We ran DFT-PBEsol on the (111) surface of Mg3Sc (Pm-3m, #221) (7.8 Å thin film) and found that its mean distance to the nearest neighbour is 3.135 Å, its distance between the film's outermost nuclei is 5.147 Å and its shortest distance between two atoms is 3.128 Å. We ran DFT-PBEsol on the (010) surface of In2SnSiO7 (Cm) (8.9 Å film) and found that its mean distance to the nearest neighbour is 1.840 Å, its distance between the film's outermost nuclei is 8.255 Å and its shortest distance between two atoms is 1.615 Å. When a thin (100)-oriented layer of sodium iron arsenide (NaFeAs) (~14 Å thick, indexed on the ordered crystal's axes, outermost As replaced by Pb) is calculated with DFT-PBEsol (remark: doubtful), the mean distance to the nearest neighbour is 2.547 Å, the height between the outermost atoms is 12.76 Å and the distance from a replaced site to the nearest atom of the rest of the film is 2.596 Å. We ran DFT (LDA) on the (100) surface of LiAg3 (I4/mmm, #139) (5.9 Å thin film) and found that its mean distance to the nearest neighbour is 2.731 Å, its distance between the film's outermost nuclei is 4.067 Å and its shortest distance between two atoms is 2.686 Å. When the (010) surface of V2O5 (Pmmn) (5.8 Å film) is calculated with DFT (LDA), the mean distance to the nearest neighbour is 1.691 Å, the distance between the film's outermost nuclei is 4.336 Å and the shortest distance between two atoms is 1.602 Å. When the (100) surface of TaRe (Cmmm, #65) (7.9 Å thin film) is calculated with DFT (LDA), the mean distance to the nearest neighbour is 2.619 Å, the distance between the film's outermost nuclei is 6.216 Å and the shortest distance between two atoms is 2.561 Å. When the (10-10) surface of Zr2NbC2N (P-3m1, #164) (11.2 Å thin film) is calculated with DFT-PBEsol, the mean distance to the nearest neighbour is 2.167 Å, the distance between the film's outermost nuclei is 9.904 Å and the shortest distance between two atoms is 2.049 Å. When the (001) surface of Ru2Al3 (I4/mmm, #139) (7.1 Å thin film) is calculated with DFT-PBEsol, the mean distance to the nearest neighbour is 2.510 Å, the distance between the film's outermost nuclei is 5.426 Å and the shortest distance between two atoms is 2.473 Å.